Calculated properties

[HSE06 ΔSCF on r2SCAN+rVV10 geometries] amorphous SiO₂ with 4.1 F atoms/nm², C atom (in C4H12HfO4; bonded to 3 H and O; C-O 1.40 Å; one of 3 alike) of reacted Hf(OMe)4 (split into C3H9HfO3 (on O) and CH3O (on Si)), areal coverage of 0.69 per square nanometer (remark: its lab check passed, but had no case like this; one small patch, and a learned potential made the glass; the surface is metastable, as it has a lower form; other products may be lower): C 1s XPS peak position on a binding-energy scale zeroed at the adsorbate-free surface's vacuum level and calibrated with one measured line = 291.95 eV